1. orthorhombic TaNiSi(100) slab (#62), 9.2 Å slab: MVS near-Fermi-level density of states (DOS, window half-width ≈ 0.2 eV) 0.837 states/eV per atom
2. tetragonal TiV₃(001) slab (#129), 12.5 Å slab: BEEF-vdW near-Fermi-level density of states (DOS, window half-width ≈ 0.2 eV) 1.675 states/eV per atom